Simulation summary

crystal; space group; system; functional; remark; result
VCuAgO4; #62; -; r²SCAN; -; "mean vibrational wavenumber of the Ag sublattice 91 cm⁻¹; mean vibrational wavenumber of the Cu sublattice 186 cm⁻¹; mean vibrational wavenumber of the V sublattice 392 cm⁻¹; mean vibrational wavenumber of the O sublattice 415 cm⁻¹"
CrMo2Se4S2; Pc; at 300 K; r2SCAN+rVV10; -; "median vg of heat-carrying phonons along the κ_max direction 2.7 km/s; median relaxation time τ of the heat carriers in the direction of maximum thermal conductivity 29 ps"
ordered CuInTe1.5S0.5; #5; -; r2SCAN+rVV10; without LO-TO splitting; ω_max(Γ) 285 cm⁻¹
BaNaP; #189; electrons; r2SCAN with spin–orbit coupling; -; "(PF/τ)_max (300 K) 3.3 ×10¹⁰ W/(m K² s); (PF/τ)_max (600 K) 9.0 ×10¹⁰ W/(m K² s); (PF/τ)_max (900 K) 16 ×10¹⁰ W/(m K² s)"
Pd3P2Se6S2; #164; 600 K; r2SCAN+rVV10; -; "lattice thermal conductivity along the a axis within a single 100 nm grain 0.73 W m-1 K-1; κL along b in a single 100 nm grain 0.73 W m-1 K-1; grain-interior phonon thermal conductivity parallel to c at 100 nm grain size 0.55 W m-1 K-1"
Bi4O7; #2; -; r²SCAN; without LO-TO splitting; ω_max(Γ) 650 cm⁻¹
AgCu2VSe4; P-42m; at 600 K; r²SCAN; -; "median MFP of heat-carrying phonons 43 nm; κ-weighted median phonon speed 1.5 km/s; median τph (heat carriers) 23 ps"
MoO2; R3m; -; r2SCAN+U+rVV10; -; constant-volume specific heat capacity at 298 K 0.394 J/(g K)
TeOF2; P21; -; r2SCAN+rVV10 and r2SCAN; -; "Fröhlich coupling constant α for electrons 5.44; polaronic binding energy of a conduction electron 284 meV; Fröhlich coupling constant α for holes 6.85; mean longitudinal optical phonon energy 49 meV"
ordered InAs0.25P0.75; #215; -; HSE06 with spin–orbit coupling; -; "intrinsic electron or hole concentration at 600 K 2.3e+14 cm⁻³; intrinsic electron or hole concentration at 900 K 1.7e+16 cm⁻³"
Ca6Se5S; C2/m; holes; r2SCAN with spin–orbit coupling; -; "thermoelectric power (TEP) at 600 K with doping of 1e+18 per cubic centimetre 585 μV/K; thermoelectric power (TEP) at 600 K with doping of 1e+19 per cubic centimetre 387 μV/K; thermoelectric power (TEP) at 600 K with doping of 1e+20 per cubic centimetre 200 μV/K; thermoelectric power (TEP) at 600 K with doping of 1e+21 per cubic centimetre 74 μV/K"
Ga8BiAs7; F-43m; holes; r2SCAN with spin–orbit coupling; The undoped crystal's own electrons and holes change the coefficient by 10 μV/K or more up to 10¹⁹ per cm³ at 300 K, up to 10¹⁹ at 600 K and up to 10²⁰ at 900 K, and the second set's often at heavier doping and lower temperature too. Those values, of which some even have their sign reversed, hang on the gap, and on giving electrons and holes the same relaxation time. r2SCAN can close a real gap; "thermoelectric power (TEP) at 600 K with doping of 1e+18 per cubic centimetre -39 μV/K; thermoelectric power (TEP) at 600 K with doping of 1e+19 per cubic centimetre 136 μV/K; thermoelectric power (TEP) at 600 K with doping of 1e+20 per cubic centimetre 140 μV/K; thermoelectric power (TEP) at 600 K with doping of 1e+21 per cubic centimetre 50 μV/K"